HSE06 run on Sc2GaN3 (I4/mmm, No. 139), under 3 GPa finished: V/N = 11 Å^3/atom